Calculated properties

MACE-MPA-0 (machine-learned potential) gives Ca1 Mg4 Sr1 (space group P6<sub>3</sub>mc) a S-wave velocity of the polycrystalline material of 2.856 km/s and a Debye temperature (elastic) of 304.1 K. vdW-DF-cx gives the CsCl-type TiRu(110) surface (film thickness 6.5 Å) a work function of 4.7 eV. DFT-PBEsol predicts that a neutral Bi vacancy in BiInH6 (space group P4/mmm) (32-atom cell) has a DOS near E<sub>F</sub> (about ±0.4 eV) of 0.096 states/eV per atom. DFT-PBEsol predicts that La2 S1 Se2 (space group P-6m2) has a computed minimum direct energy gap of 1.299 eV.